compound; space group; system; method; zero phonon line (electron capture at charge 0) [eV]; relaxation energy (electron capture at charge 0) [eV]; mean phonon energy (electron capture at charge 0) [meV]; lower bound on the Huang Rhys factor (electron capture at charge 0); classical barrier to nonradiative capture (electron capture at charge 0) [eV]; emission peak if radiative (electron capture at charge 0) [eV]
Al2TeSe2; I41md; N_Te defect; r2SCAN+rVV10 with HSE06 band edges; 2.23; 0.49; 52; 9.4; 1.56; 1.74